DFT results

Q: What does DFT-PBE give for MnFCl in F-43m, cubic (remark: not the ground state)?
A: The net magnetic moment μ is 1.7 μB per atom.